According to B3LYP-D4/C-PCM, the second intermediate in the aqueous cleavage of the Ge-H bond of Ge(GeH3)2(OH)-H (a cluster model of germanium) by OH⁻ (3 further explicit waters, etchant at 1 mol/L, associative path; at this point: with the bond broken and a new group on the center) has a r(Ge–H_leaving) of 3.454 angstrom.
At the r2SCAN+rVV10//rev-vdW-DF2 level, an adlayer of Cp on Si-terminated hexagonal MoSi2(10-11) (1.78 nm² cell) (remark: not checked against measurements; the surface itself rearranges) shows an average formation energy per adsorbate with respect to CH4 and H2 gases, 2.2 adsorbates/nm² of 6.11 eV, an average formation energy per adsorbate with respect to CH4 and H2 gases, 2.8 adsorbates/nm² of 6.24 eV, an average formation energy per adsorbate with respect to CH4 and H2 gases, 3.4 adsorbates/nm² of 6.24 eV, an average formation energy per adsorbate with respect to CH4 and H2 gases, 3.9 adsorbates/nm² of 6.34 eV, an average formation energy per adsorbate with respect to CH4 and H2 gases, 4.5 adsorbates/nm² of 6.41 eV and an average formation energy per adsorbate with respect to CH4 and H2 gases, 5.6 adsorbates/nm² of 6.91 eV.
According to r2SCAN on r2SCAN+rVV10 geometries, a surface Pt atom (bonded to 9 Pt, and to Ru of the adsorbate; 0.2 Å above the adsorbate-free surface's top heavy atom) beside the adsorbed product of the step RuCp2 → C10H9Ru* + H* (RuCp2 dissociates at a C-H bond of a ring) on bare Pt(111) (coverage 0.94 per nm²) (remark: the program warned about the relaxation's electronic state; the product may have lower forms) has an initial-state Bader charge of Pt (no core hole) of -0.06 e and a Bader charge on Pt in the core-hole state, including the charge of the hole of -0.01 e.
At the RPBE level, an O vacancy near the interface of SiO2 on the (0001) and (000-1) faces of 4H-SiC (0.9 Å into the amorphous SiO2 from interface 1, the Si face, (0001), of 4H-SiC against SiO2, total charge 0, reaction: Si-Si + H2 → Si-H + H-Si) (remark: one path at one site in one model; may include a change elsewhere in the stack; not checked against measurements) shows a formation energy of the initial state from the neutral site and gas-phase H2 of 1.17 eV, a transition-state energy relative to the isolated neutral site and gas-phase H2 of 2.59 eV and a relative energy of the final state (zero: separated neutral site and H2 gas molecule) of 0.47 eV.
According to DFT-HSE06, alpha-divanadium carbide (relaxed using the r2SCAN functional, a the shortest axis and b the longest) has an areal ballistic conductance for transport normal to the (001) plane of 0.365 ×10¹⁵ S/m², an areal ballistic conductance for transport normal to the (100) plane of 0.352 ×10¹⁵ S/m², an areal ballistic conductance for transport normal to the (010) plane of 0.269 ×10¹⁵ S/m², an areal ballistic conductance for transport normal to the (110) plane of 0.327 ×10¹⁵ S/m², an areal ballistic conductance for transport normal to the (101) plane of 0.363 ×10¹⁵ S/m² and an areal ballistic conductance for transport normal to the (011) plane of 0.323 ×10¹⁵ S/m².
At the DFT-HSE06 level, As incorporated on the B sublattice in boron nitride (BN) (F-43m) (charge state +1, 1 unpaired electron) (remark: from a small supercell, whose images affect the defect strongly) shows a smallest eigenvalue of the on-site force-constant matrix of As of 34.2 eV/Å², an on-site force constant of As along the intermediate principal axis of 49.7 eV/Å² and an As self-force constant along the stiffest principal axis of 49.7 eV/Å².
At the DFT-r2SCAN level, Ba incorporated on the Hf sublattice neighboring C incorporated on the O sublattice in baddeleyite-type hafnium oxide (charge +2, at a 3-fold site of O, C1 symmetry, local vibrational mode: the 2nd highest of 3, mainly a stretch of O-C) (remark: the structure may be metastable in r2SCAN) shows a kinetic energy distribution (KED) fraction for the C atom in the defect of 0.68, a mode kinetic energy fraction on O at 1.33 Å from the defect's C of 0.28 and a mode kinetic energy fraction on O at 1.29 Å from the defect's C of 0.03.
According to RPBE ΔSCF on r2SCAN+rVV10 geometries, an O atom (in C5H7O2; bonded to C, and to Ru of the surface; O-C 1.25 Å, O-surface Ru 2.13 Å) of the adsorbed product of the step Cu(acac)2 → Cu(acac)* + acac* on adsorbate-free Ru(0001) (0.99 nm⁻² coverage) (remark: its lab check passed, but had no case like this; the product may have lower forms) has an EB(O 1s) (EF = 0, calibrated to one experimental line) of 531.22 eV.
At the scalar-relativistic r2SCAN level, an isolated pair of neutral Ca and Ge atoms (lowest electronic state found, the interaction energy over the bare nuclei's repulsion) (remark: not checked against measurements) shows a Coulomb screening function at an internuclear distance of 0.2 Å of 0.254, a Coulomb screening function at an internuclear distance of 0.25 Å of 0.194, a Coulomb screening function at an internuclear distance of 0.3 Å of 0.150, a Coulomb screening function at an internuclear distance of 0.35 Å of 0.120, a Coulomb screening function at an internuclear distance of 0.4 Å of 0.0982 and a Coulomb screening function at an internuclear distance of 0.45 Å of 0.0805.
According to rev-vdW-DF2 with spin-orbit coupling, 4-layer WSe2 with AbA BcB CbC AcA stacking (site order: bottom to top, uppercase = anion) (remark: not checked against measurements) has a contribution of layer 1 from the bottom to the conduction band minimum of 20 %, a contribution of layer 2 from the bottom to the conduction band minimum of 30 %, a contribution of layer 3 from the bottom to the conduction band minimum of 30 % and a contribution of layer 4 from the bottom to the conduction band minimum of 20 %.
According to B3LYP-D4/C-PCM, hydrolytic cleavage of the titanium–oxygen bond of the TiO2 model compound Ti(OH)2F-OTi(OH)3 by H3O⁺ in aqueous acid (3 more waters included explicitly, 1 mol dm⁻³ etchant, proceeds by hydrolysis) (remark: this method missed its lab check; the metal has fewer neighbors than in many solids, so may react far more easily than its film; the metal may hold too few waters; ωB97M-V's barriers on metals are below measured ones; forms with a further bridge, which can be much lower, were left out) has an increase in Gibbs energy at 25 °C across the pair of points setting the barrier in ωB97M-V of 30.9 kJ/mol.
At the B2GP-PLYP-D3(BJ)//ωB97X-D3(BJ) level, the gas-phase dissociative electron attachment e⁻ + Cu(acac)(CO) → Cu(CO) + acac⁻ (acac: acetylacetonato) (remark: not checked against measurements) shows a thermochemical reaction threshold ΔE(0 K) of 1.99 eV.
According to HSE06 on r2SCAN geometries, an O atom (of a hydroxyl; neighbours Zn at 1.98 Å (which has 4 O), In at 2.20 Å (6 O), In at 2.46 Å (6 O); H at 0.980 Å; 0.98 Å from the defect) at interstitial H (charge +1; as a hydroxyl; nearest metals Zn at 2.4 Å, In at 2.7 Å, In at 2.9 Å, Zn at 2.9 Å and In at 2.9 Å) in amorphous InGaZnO4 (remark: such values missed their lab check; a learned potential made the glass; includes a lasting rearrangement of the glass) has a ¹⁷O C_Q of -5.97 MHz and an electric field gradient asymmetry parameter of 0.26.
At the ωB97M-V/C-PCM//B3LYP-D4 level, the reaction of HF with In(OH)2(H2O)–NH2 (model compound for InN) that cleaves the In–N linkage in aqueous solution (pathway with the entering group first bound to the metal, at 1 M etchant with 3 more explicit waters) (remark: this method missed its lab check; the metal has fewer neighbors than in many solids, so may react far more easily than its film; the metal may hold too few waters; ωB97M-V's barriers on metals are below measured ones) shows a Gibbs free energy barrier at 25 °C (largest rise from the reactants or any preceding minimum) of 50.5 kJ/mol and a common logarithm of the transition-state theory (TST) rate per bond per second in 1 molar etchant at 25 °C of 3.9.
According to RPBE, H2S on unpassivated, bare Ni(111) (molecularly adsorbed at 1.20 per nm²) (remark: at best metastable, as a reacted form is lower in r2SCAN+rVV10) has a minimum S-Ni distance between adsorbate S and surface Ni of 2.20 angstrom.
According to r2SCAN + SOC, TaRuB (Pmma) (r2SCAN-relaxed structure, b < c < a) has an areal ballistic conductance for transport normal to the (111) plane of 0.771 ×10¹⁵ S/m².
At the DFT-HSE06 level, an O vacancy near the interface of Hf0.5Zr0.5O2/SiO2 on the Si(001) substrate (0.9 Å into the amorphous Hf0.5Zr0.5O2 from interface 3, the second interface of SiO2 with Hf0.5Zr0.5O2, at a site bonded to 1 Si + 2 Zr) (remark: one site in one model; the glass itself may hold the carrier; includes a wider rearrangement of the stack; not converged with the cell's size; a lower structure may be missing; this method missed its lab check) shows a +2/0 trap level above the silicon valence band edge of 0.69 eV, an E_CBM(Si) − ε(+2/0) of 0.43 eV, a +2/0 CTL referenced to the VBM of amorphous Hf0.5Zr0.5O2 of 3.97 eV, a conduction band minimum of amorphous Hf0.5Zr0.5O2 minus the (+2/0) charge transition level of 1.34 eV, a +2/0 CTL referenced to the VBM of amorphous SiO2 of 4.55 eV and a conduction band minimum of amorphous SiO2 minus the (+2/0) charge transition level of 2.92 eV.
According to r2SCAN+rVV10, one Si atom on free-standing graphene with a divacancy (at the transition state for permeation) has a total magnetic moment μ_tot (spin contribution) of 0.00 μ_B.
According to rev-vdW-DF2, SiBrCl3 adsorbed on the (110) facet of Mo5Si3 with Si as the terminating layer has a chlorine–silicon bond length in the adsorbate of 2.04 angstrom and a silicon–bromine bond length in the adsorbate of 2.21 angstrom.
According to r2SCAN on r2SCAN+rVV10 geometries, a surface Ni atom (bonded to H and 4 Si; 0.1 Å above the adsorbate-free surface's top heavy atom; one of 2 alike) beside reacted SiH(NMe2)3 (split into C6H18N3Si (on Si) and H (on Ni)) on NiSi(010) (clean surface, Pnma indexing, b = shortest axis) (0.89 nm⁻² coverage) (remark: the thin slab distorts; the surface is metastable, as it has a lower form; other products may be lower) has an initial-state Bader charge of Ni (no core hole) of -0.41 e and a Bader charge on Ni in the core-hole state, including the charge of the hole of -0.05 e.
At the r2SCAN with half a core hole level, an O atom (neighbours Zn at 1.98 Å (which has 4 O), In at 2.11 Å (5 O), Zn at 2.12 Å (5 O), In at 2.27 Å (6 O)) in amorphous phase of In-Ga-Zn-O with 2:2:1 cation stoichiometry (undefected host, quenched structure no. 4, broadening width 1 eV, energies corrected to reproduce the experimental peak in ZnO) (remark: such values missed their lab check; a learned potential made the glass) shows an O K-edge XANES onset energy at σ = 0.25 Mb of 531.33 eV, a center of mass of the O K-edge XAS spectrum between 528 and 548 eV of 538.80 eV, a position of the 1st of 4 absorption peaks at the O K edge of 534.0 eV, an O K-edge XAS peak position (peak 2 of 4) of 538.0 eV, a hν at O K-edge XAS peak 3 of 4 of 543.0 eV and a position of the 4th of 4 absorption peaks at the O K edge of 547.0 eV.
According to HSE06 on r2SCAN geometries, an O atom (neighbours Ga at 1.85 Å (which has 4 O), Ga at 1.96 Å (5 O), In at 2.17 Å (4 O); 3.23 Å from the defect) at an O vacancy (charge +1; the missing O was bonded to 2 In and 2 Zn; nearest metals In at 2.0 Å, Zn at 2.1 Å, Zn at 2.3 Å, In at 2.8 Å and Zn at 3.2 Å) in amorphous phase of In-Ga-Zn-O with 1:3:2 cation stoichiometry (remark: not checked against measurements; a learned potential made the glass; this form is never the stable one in HSE06) has an isotropic hyperfine interaction constant of the ¹⁷O nucleus of -64.5 MHz, a principal ¹⁷O HFCC (smallest in magnitude) of -48.0 MHz, a ¹⁷O HFC tensor principal value of intermediate magnitude of -48.1 MHz and a principal value of A(¹⁷O) with the largest magnitude of -97.6 MHz.
According to r2SCAN+rVV10//rev-vdW-DF2, N2H4 adsorbed on Mo(110) precovered with 1.7 PhEt per nm² (1.75 nm² cell, PhEt: ethylbenzene) (remark: the same calculation in rev-vdW-DF2 missed its lab check on clean surfaces; the search may have missed a lower arrangement of the layer) has a surface binding energy of the adsorbate, Eb (negative if bound) of -1.37 eV.
According to ωB97M-V//ωB97X-D3(BJ), the gas-phase dissociation Ta(NtBu)H2⁻ → TaH2 + NtBu⁻ (remark: not checked against measurements; a ground state's spin is unsure) has a dissociation energy at 0 K of 6.91 eV.
At the HSE06 on r2SCAN geometries level, an In atom (bonded to 6 O; 2.70 Å from the defect) at an O vacancy holding two H (charge +2; as one H on metal and a hydroxyl; the missing O was bonded to 1 In, 1 Ga and 1 Zn; nearest metals Zn at 1.7 Å, Ga at 2.0 Å, In at 2.8 Å, Zn at 3.3 Å and Zn at 3.3 Å) in amorphous phase of In-Ga-Zn-O with 5:1:6 cation stoichiometry (remark: such values missed their lab check, which had only other elements; a learned potential made the glass) shows a ¹¹⁵In nuclear quadrupole coupling constant (C_Q) of -158 MHz.
At the PBEsol + Boltzmann transport with a constant mean free path level, ZrNiAl-type LaPdSn (structure optimized with r2SCAN) (remark: not checked against measurements) shows a transverse orbital magnetoresistance ratio averaged over three axes for field times mean free path of 100 T nm of 0.92 %, a transverse orbital magnetoresistance ratio averaged over three axes for field times mean free path of 1000 T nm of 53 %, a longitudinal orbital magnetoresistance Δρ/ρ at Bℓ = 100 T nm, averaged over three axes of 0.096 % and a longitudinal orbital magnetoresistance Δρ/ρ at Bℓ = 1000 T nm, averaged over three axes of 1.9 %.
According to transition-state theory on optB88-vdW//r2SCAN+rVV10, the reaction N-H* + MoO2Cl2 → N-MoO2Cl* + HCl at a full inhibitor layer of pinacolborane (bound by HBpin + H* → BC6H12O2* + H2; 1.7 per nm²) on amorphous Si3N4 with surface densities of 4.3 NH2 and 4.3 NH per nm² (1.16 nm² slab cell, gas phase at 10 Pa) (remark: not checked against measurements; an unconfirmed saddle; its edge-sharing tetrahedra may be unusually reactive; one patch of a glass that a learned potential made; the slab has a lower form; with estimated vibrations) has a log10(net TOF / s⁻¹) at 250 °C, without competing reactions of -3.4, a log10(net TOF / s⁻¹) at 400 °C, without competing reactions of -3.0 and a log10(net TOF / s⁻¹) at 550 °C, without competing reactions of -2.6.
At the DFT (LDA) level, anatase-phase TiO2 in which 2 Ga and 1 Mo replace Ti atoms in a cell of 16 formula units (most stable ordering identified (P-4m2), optimized at zero stress, undistorted anatase axes labeled so that a ≤ b, single-domain state at 0 K and fixed strain) (remark: the same calculation in r2SCAN+rVV10 missed its lab check) shows a Tr(ε_static)/3 of 36.8, a static dielectric constant along a of 43.1, a total (electronic + ionic) dielectric constant along b of 43.1 and a total (ionic + electronic) dielectric constant in the c direction of 24.0.
According to LAK on r2SCAN geometries, a Zn atom (bonded to 4 O at 1.90 to 2.08 Å) in amorphous phase of In-Ga-Zn-O with 1:2:1 cation stoichiometry (quenched sample no. 1, free of defects) (remark: such values missed their lab check; a learned potential made the glass) has a ⁶⁷Zn quadrupole coupling C_Q (eQV_zz/h) of -21.9 MHz.
According to PBE0-D3(BJ)//ωB97X-D3(BJ), the reaction CBr(g) → C(g) + Br(g) (remark: not checked against measurements) has a dissociation energy at 0 K of 3.57 eV.
At the r2SCAN+rVV10 level, Ru_5 cluster adsorbed on a freestanding MoS2 monolayer with a top-side S vacancy concentration of 1/16 (lowest-energy structure found, unreacted with the surface) (remark: this method missed its lab check; each separated part has a vacancy of its own) shows an energy gain per atom on clustering of isolated adatoms (positive if clustering is favourable) of -0.42 eV and a reaction energy for dissociation into adsorbed fragments of 3 and 2 atoms of 0.45 eV.
According to RPBE//rev-vdW-DF2, the bond scission of adsorbed CH2CHCH2 that gives CH2CCH2* and H* on iridium (111) (remark: not checked against measurements) has a surface reaction energy ΔE, each adsorbate in its own cell of 0.02 eV.